Calculated properties

Ga1 O3 Sc1 [P6_3/mmc, No. 194], constrained to the ScInO3 lattice
functional: WC
hole effective mass (harmonic mean over directions): 0.512 m0

Ba3Pb5O8 [I4mm]
functional: DFT-r2SCAN
hole effective mass (harmonic mean over directions): 1.894 m0
median optical excitation energy: 5.434 eV

alpha-sodium monouranate, +3% shear deformation between [010] and [100]
functional: DFT-PBEsol
hole effective mass (harmonic mean over directions): 3.474 m0
energy relative to the unstrained structure: 1.076 meV atom⁻¹
shear stress: 0.825 GPa

In6 O12 W1 [R-3, No. 148], constrained to the Tl6WO12 lattice
functional: DFT-PBEsol
hole effective mass (harmonic mean over directions): 4.348 m0

Cd4SSe2Te [Pmm2], at 2 GPa
functional: DFT-PBEsol
remark: doubtful
hole effective mass (harmonic mean over directions): 0.148 m0

C1 F1 I3 [Pnma, No. 62], pressurized to 4.5 GPa
functional: PBEsol+D3(BJ)
hole effective mass (harmonic mean over directions): 0.859 m0

H1 S2 V1 [R3m, No. 160]
functional: rMS-RPBEl
hole effective mass (harmonic mean over directions): 2.700 m0

Ba2Sc2O5 [P4/mmm], at 6 GPa
functional: DFT-PBEsol
remark: doubtful
hole effective mass (harmonic mean over directions): 1.071 m0

GaBN2 [C2/m]
functional: r2SCAN+rVV10
remark: doubtful
hole effective mass (harmonic mean over directions): 0.728 m0

double perovskite Ba2YSbO6 [Fm-3m, No. 225], +6.75% shear deformation between [110] and [001]
functional: DFT-HSE06
remark: doubtful
hole effective mass (harmonic mean over directions): 1.453 m0

Au1 H6 Li1 Rb2 [I4/mmm, No. 139], uniaxial strain ε = -0.5% along [100]
functional: GLLB-SC
remark: doubtful
hole effective mass (harmonic mean over directions): 1.176 m0

Mo4 Se1 Te7 [Cm, No. 8], biaxially strained by -3.6% in the (100) plane, cell otherwise fixed
functional: DFT (LDA)
remark: doubtful
hole effective mass (harmonic mean over directions): 0.810 m0

Cd1 Pb3 S2 Se2 [R3m, No. 160], biaxially strained by -2.25% in the (11-20) plane, cell otherwise fixed
functional: DFT-PBEsol
remark: doubtful: the gap is so narrow that the bands may be inverted
hole effective mass (harmonic mean over directions): 0.227 m0

PbGa2Te4 [Cccm]
functional: DFT-r2SCAN
remark: doubtful
hole effective mass (harmonic mean over directions): 0.452 m0

I1 Li6 O5 P1 [F-43m, No. 216], biaxially strained by +3% in the (001) plane, cell otherwise fixed
functional: DFT-HSE06
remark: doubtful
hole effective mass (harmonic mean over directions): 2.996 m0

SrZrTeO6 [P312]
functional: TPSS
hole effective mass (harmonic mean over directions): 5.580 m0
median optical excitation energy: 8.778 eV

dry ice (carbon dioxide), uniaxial strain ε = +1.5% along [110]
functional: r2SCAN+rVV10
remark: doubtful
hole effective mass (harmonic mean over directions): 5.242 m0

Cu1 Hg1 Sc1 Te3 [Cm, No. 8]
functional: DFT-r2SCAN
remark: doubtful
hole effective mass (harmonic mean over directions): 0.420 m0

C2H8ClN5O [P-1, No. 2]
functional: r2SCAN+D4
hole effective mass (harmonic mean over directions): 3.854 m0

As3 In1 S6 [Cmc2_1, No. 36]
functional: DFT-r2SCAN
remark: doubtful
hole effective mass (harmonic mean over directions): 0.797 m0

Br2 Cl1 Cs2 Hg2 I3 [Pm, No. 6], uniaxial strain ε = +0.8% along [001]
functional: DFT-PBEsol
remark: doubtful
hole effective mass (harmonic mean over directions): 2.007 m0

Al8 As1 N7 [Fmm2, No. 42]
functional: DFT-PBEsol
remark: doubtful
hole effective mass (harmonic mean over directions): 0.652 m0

C22H15I2O6P [P1, No. 1]
functional: r2SCAN+D3(BJ)
remark: doubtful
hole effective mass (harmonic mean over directions): 2.195 m0

Li5HF4 [C2/m]
functional: DFT-PBEsol
remark: doubtful
hole effective mass (harmonic mean over directions): 2.361 m0

Nb2O5 [P-1]
functional: r2SCAN+D3(BJ)
hole effective mass (harmonic mean over directions): 2.607 m0

Mg2Hg3S4Se [Imm2]
functional: DFT-r2SCAN
hole effective mass (harmonic mean over directions): 0.313 m0

AgHgSI [Pmma], +1.6% biaxial strain in the (001) plane
functional: DFT-r2SCAN
remark: doubtful
hole effective mass (harmonic mean over directions): 1.292 m0

N5 O2 Ta2 Y3 [I4/mmm, No. 139], pressurized to 5 GPa
functional: rMS-RPBEl
remark: doubtful
hole effective mass (harmonic mean over directions): 0.203 m0

C4H5Cl3O3 [P-1, No. 2], pressurized to 6 GPa
functional: r2SCAN+D3(BJ)-ATM+SOC
hole effective mass (harmonic mean over directions): 2.760 m0

Br1 Ca2 I1 O4 Y2 [P4mm, No. 99]
functional: DFT-PBEsol
remark: doubtful
hole effective mass (harmonic mean over directions): 1.534 m0

Cl1 F1 Na1 [I4/mmm, No. 139], ε_biax = -1.6% in the (110) plane
functional: PBEsol+D3(BJ)
hole effective mass (harmonic mean over directions): 1.742 m0

C6H12N3OP [R3m], at 2 GPa
functional: PBEsol+D3(BJ)
hole effective mass (harmonic mean over directions): 1.799 m0